First-principles data

a-HfO2 with F coverage of 6.7 nm⁻², surface F atom (bonded to Hf; accepting an H bond from O; 1.5 Å below the adsorbate-free surface's top heavy atom) beside intact adsorbed acetic acid, coverage 0.84 per nm² by HSE06 ΔSCF on r2SCAN+rVV10 geometries (remark: its lab check passed, but had no case like this; one small patch, and a learned potential made the glass; the surface is metastable, as it has a lower form; at best metastable, as a reacted form is lower; a bond of the surface opens) => F 1s binding energy (referenced to the vacuum level of the adsorbate-free surface, calibrated to one measured line) 690.90 eV